Within transition-state theory on optB88-vdW//r2SCAN+rVV10, bis(ethylcyclopentadienyl)ruthenium adsorbed on a full inhibitor layer of trimethoxy(propyl)silane (bound by Si(nPr)(OMe)3 + H* → SiC5H13O2* + CH4O; 2.8 per nm²), less one molecule per cell, on a-SiO2 with a surface OH coverage of 4.1 per nm² (1.45 nm² cell, gas at 10 Pa) (remark: not checked against measurements; one patch of a glass that a learned potential made; the slab has a lower form; with estimated vibrations) is found to have a log10 of the equilibrium fractional coverage by the intact molecule at 250 °C, ignoring reactions of -4.6.